{"compound": "monoclinic HfO2(010) between TiN(001) electrodes with 7.5 more O per nm²", "system": "N on O's site (1.5 Å into the monoclinic HfO2(010) from the electrode's outer plane; nearest its centre are N at 0.0 Å, Ti at 1.8 Å and Ti at 2.0 Å) in a stack", "method": "PBEsol on r²SCAN geometries", "remark": "atoms' shifts narrowly missed their lab check; one small model of the interface; includes a wider rearrangement of the stack", "initial-state Ti 2p binding-energy shift caused by the defect (one atom 1.8 Å from the defect's centre) [eV]": -1.36, "initial-state Ti 2p binding-energy shift caused by the defect (one atom 2.0 Å from the defect's centre) [eV]": -0.47, "initial-state Hf 4f binding-energy shift caused by the defect (one atom 2.1 Å from the defect's centre) [eV]": -0.01, "initial-state N 1s binding-energy shift caused by the defect (one atom 2.6 Å from the defect's centre) [eV]": -0.05, "initial-state O 1s binding-energy shift caused by the defect (one atom 2.6 Å from the defect's centre) [eV]": -0.08, "initial-state O 1s binding-energy shift caused by the defect (one atom 2.7 Å from the defect's centre) [eV]": 0.01}
{"compound": "monoclinic-phase HfO2(001) capacitor with Ti3AlC(001) electrodes", "system": "Si on Ti's site (in the electrode's outer plane; nearest its centre are Si at 0.0 Å, C at 2.0 Å and Ti at 2.7 Å) in a stack", "method": "PBEsol on r²SCAN geometries", "remark": "atoms' shifts narrowly missed their lab check; one small model of the interface; atoms move off their sites; the stack's own moments are left out", "initial-state Ti 2p binding-energy shift caused by the defect (one atom 3.8 Å from the defect's centre) [eV]": -0.06, "initial-state Ti 2p binding-energy shift caused by the defect (one atom 3.9 Å from the defect's centre) [eV]": -0.02, "initial-state O 1s binding-energy shift caused by the defect (one atom 4.0 Å from the defect's centre) [eV]": 0.04}